Simulation summary

| formula | symmetry | functional | mean atomic volume [Å³/atom] |
|---|---|---|---|
| Cu3Pd5 | P6_3/mcm | r2SCAN+D3(BJ)-ATM | 14.0 |